DFT results

At the r2SCAN level, a Si vacancy with added 3 H near the interface of HfO2/SiO2 on Si(001) (3.0 Å beneath the top (001) surface of Si in contact with SiO2, interface 1) (remark: one site in one model; shallow levels aren't counted) shows an equilibrium charge state at EF = E_VBM of Si of 1 e and a stable charge state at the Si CBM of -1 e.

According to HISS, B on Si's site near the interface of SiO2 on Si(001) (model 3) (3.5 Å into the Si from interface 1) (remark: one site in one model; shallow levels aren't counted) has an equilibrium charge state at EF = E_VBM of Si of 0.00 e and a stable charge state at the Si CBM of -1 e.